compound & symmetry & theory & θ$_{D}$ from elastic constants [K] \\
\hline
AlSiO3 & P-31m & DFT (PBEsol) & 793.7 \\
Mg3ZnHgSTe4 & Cm & PET-MAD-S 1.6+D3(BJ) (machine-learned potential) & 182.5 \\
AgZnPS$_{4}$ & No. 82 & WC & 240.3 \\
FrCrSe2 & R-3m & DFT (PBEsol) & 227.5 \\
NiAuSn$_{8}$Sb$_{10}$ & No. 65 & DFT (PBEsol) & 188.0 \\
BaGe3TeSe3 & Cm & PET-OMat-S (machine-learned potential) & 154.2 \\
Ni$_{2}$CuAl & No. 139 & DFT (PBEsol) & 478.4 \\
CuCd2GaSe4 & Pmn21 & PET-OMAD-S+D3(BJ) (machine-learned potential) & 207.7 \\
Na$_{2}$LaSbTe$_{4}$ & No. 10 & HSEsol & 189.8 \\
CaPtGe & P21/c & DFT (PBEsol) & 230.9 \\
LiAuHg$_{4}$In$_{2}$S$_{8}$ & No. 6 & MACE-MPA-0 (machine-learned potential) & 164.8 \\
Ag2SiSTe2 & Cmc21 & PET-MAD-S 1.6 (machine-learned potential) & 172.5 \\
ScNbO4 & Cmcm & MACE-MPA-0 (machine-learned potential) & 420.7 \\
Pb$_{4}$Sn$_{4}$Se$_{2}$TeS$_{5}$ & No. 71 & PET-OMAD-S (machine-learned potential) & 209.2 \\
ScIrAl$_{2}$ & No. 63 & DFT (PBEsol) & 341.3 \\
Rb$_{2}$K$_{2}$Cd$_{2}$SnSi & No. 38 & SOGGA & 151.7 \\